Task: estimate the DD-RSH-CAM result for oxygen in an interstitial position in ordered GeSe₀.₇₅S₀.₂₅ [P-1] (alloy with ordered site occupancies).
Answer: closest oxygen–germanium distance, charge state 0 1.72 Å and closest oxygen–germanium distance, charge state -2 1.92 Å